crystal, space group, method, remark, result
CaSn2Te3, P-3m1, DFT-r2SCAN, -, formation energy from the elements -0.8 eV/atom
CoAl7, Fm-3m, DFT-HSE06, "doubtful: a missing or small moment may come from starting with too little spin, or none; without LO-TO splitting", maximum zone-center phonon frequency (no LO-TO splitting) 405 cm⁻¹